{"compound": "Y3GaTe6", "space_group": "Cmc21", "system": "temperature: 900, bands: hse06, carriers: holes, doping: 19", "method": "r²SCAN's bands fitted to HSE06's (with spin-orbit coupling)", "HSE06+SOC band gap of the bands used [eV]": 1.21}
{"compound": "monoclinic Sn₇BaS₈", "space_group": "Cm", "system": "temperature: 600, bands: hse06, carriers: holes, doping: 19", "method": "r²SCAN's bands fitted to HSE06's (with spin-orbit coupling)", "HSE06+SOC band gap of the bands used [eV]": 1.43}
{"compound": "monoclinic ordered CdSb₀.₅As₀.₅", "space_group": "P2₁/c", "system": "temperature: 600, bands: hse06, carriers: holes, doping: 19", "method": "r²SCAN's bands fitted to HSE06's (with spin-orbit coupling)", "HSE06+SOC band gap of the bands used [eV]": 0.37}
{"compound": "monoclinic GaCsP₂", "space_group": "P2₁/c", "method": "r²SCAN's bands fitted to HSE06's (with spin-orbit coupling)", "HSE06+SOC band gap of the bands used [eV]": 2.53}
{"compound": "orthorhombic Ga₄PbGe₃Sb₄O₂₄", "space_group": "Pmm2", "system": "temperature: 300, bands: hse06, carriers: electrons, doping: 19", "method": "r²SCAN's bands fitted to HSE06's (with spin-orbit coupling)", "HSE06+SOC band gap of the bands used [eV]": 2.79}
{"compound": "AgMgGaSe3", "space_group": "Cm", "method": "r²SCAN's bands fitted to HSE06's (with spin-orbit coupling)", "HSE06+SOC band gap of the bands used [eV]": 1.30}
{"compound": "trigonal Cu₅AgO₃", "space_group": "P3̄m1", "system": "temperature: 600, bands: hse06, carriers: holes, doping: 19", "method": "r²SCAN's bands fitted to HSE06's (with spin-orbit coupling)", "HSE06+SOC band gap of the bands used [eV]": 1.69}
{"compound": "half-Heusler TaCoSn", "space_group": "F-43m", "system": "temperature: 900, bands: hse06, carriers: holes, doping: 19", "method": "r²SCAN's bands fitted to HSE06's (with spin-orbit coupling)", "HSE06+SOC band gap of the bands used [eV]": 1.44}
{"compound": "orthorhombic InSbTe", "space_group": "Pnma", "system": "temperature: 600, bands: hse06, carriers: electrons, doping: 19", "method": "r²SCAN's bands fitted to HSE06's (with spin-orbit coupling)", "HSE06+SOC band gap of the bands used [eV]": 0.95}
{"compound": "tetragonal GaTlTe₂", "space_group": "I4/mcm", "system": "temperature: 600, bands: hse06, carriers: electrons, doping: 19", "method": "r²SCAN's bands fitted to HSE06's (with spin-orbit coupling)", "HSE06+SOC band gap of the bands used [eV]": 0.81}
{"compound": "spinel Ga₂ZnO₄", "space_group": "Fd3̄m", "system": "temperature: 300, bands: hse06, carriers: electrons, doping: 19", "method": "r²SCAN's bands fitted to HSE06's (with spin-orbit coupling)", "HSE06+SOC band gap of the bands used [eV]": 4.40}
{"compound": "Ba3CeSe7", "space_group": "Imm2", "method": "r²SCAN's bands fitted to HSE06's (with spin-orbit coupling)", "HSE06+SOC band gap of the bands used [eV]": 1.58}
{"compound": "Mg5ZnSb4", "space_group": "Pm", "method": "r²SCAN's bands fitted to HSE06's (with spin-orbit coupling)", "HSE06+SOC band gap of the bands used [eV]": 0.14}
{"compound": "cubic Mg₃Sb₂", "space_group": "P2₁3", "system": "temperature: 300, bands: hse06, carriers: electrons, doping: 19", "method": "r²SCAN's bands fitted to HSE06's (with spin-orbit coupling)", "HSE06+SOC band gap of the bands used [eV]": 1.76}
{"compound": "cubic Y₄C₃", "space_group": "I4̄3d", "method": "r²SCAN's bands fitted to HSE06's (with spin-orbit coupling)", "HSE06+SOC band gap of the bands used [eV]": 1.13}
{"compound": "triclinic MoNaO₂", "space_group": "P1̄", "system": "temperature: 900, bands: hse06, carriers: electrons, doping: 19", "method": "r²SCAN's bands fitted to HSE06's (with spin-orbit coupling)", "HSE06+SOC band gap of the bands used [eV]": 1.82}
{"compound": "monoclinic HgSe₃", "space_group": "C2", "system": "temperature: 600, bands: hse06, carriers: electrons, doping: 19", "method": "r²SCAN's bands fitted to HSE06's (with spin-orbit coupling)", "HSE06+SOC band gap of the bands used [eV]": 1.71}
{"compound": "orthorhombic SnBaS₃", "space_group": "Pnma", "system": "temperature: 900, bands: hse06, carriers: holes, doping: 19", "method": "r²SCAN's bands fitted to HSE06's (with spin-orbit coupling)", "HSE06+SOC band gap of the bands used [eV]": 1.71}
{"compound": "orthorhombic In₄S₃", "space_group": "Pnnm", "system": "temperature: 900, bands: hse06, carriers: holes, doping: 19", "method": "r²SCAN's bands fitted to HSE06's (with spin-orbit coupling)", "HSE06+SOC band gap of the bands used [eV]": 1.13}
{"compound": "CuSbTeSe", "space_group": "Pnma", "system": "temperature: 600, bands: hse06, carriers: electrons, doping: 19", "method": "r²SCAN's bands fitted to HSE06's (with spin-orbit coupling)", "HSE06+SOC band gap of the bands used [eV]": 0.88}
{"compound": "tetragonal HgAs₂", "space_group": "P4₃2₁2", "method": "r²SCAN's bands fitted to HSE06's (with spin-orbit coupling)", "HSE06+SOC band gap of the bands used [eV]": 0.91}
{"compound": "monoclinic SnGa₂In₂Te₄", "space_group": "C2", "system": "temperature: 600, bands: hse06, carriers: electrons, doping: 19", "method": "r²SCAN's bands fitted to HSE06's (with spin-orbit coupling)", "HSE06+SOC band gap of the bands used [eV]": 1.14}
{"compound": "BaHgSnP2", "space_group": "Cc", "system": "temperature: 600, bands: hse06, carriers: holes, doping: 19", "method": "r²SCAN's bands fitted to HSE06's (with spin-orbit coupling)", "HSE06+SOC band gap of the bands used [eV]": 0.89}
{"compound": "stannite CdCu₂SiTe₄", "system": "temperature: 600, bands: hse06, carriers: holes, doping: 19", "method": "r²SCAN's bands fitted to HSE06's (with spin-orbit coupling)", "HSE06+SOC band gap of the bands used [eV]": 1.08}